{"formula": "Sn2Te5", "sg": "R-3m, No. 166", "xc": "DFT (r2SCAN)", "atomic volume [Å³ per atom]": 33.6}
{"formula": "Ga4Te", "sg": "I4/m, No. 87", "xc": "r2SCAN+rVV10", "atomic volume [Å³ per atom]": 21.0}